Computed values

When ordered CsBa0.5Sr0.5TeF [P4mm, tetragonal] (at a pressure of 6 GPa) is calculated with GLLB-SC, the computed band gap is 2.75 eV.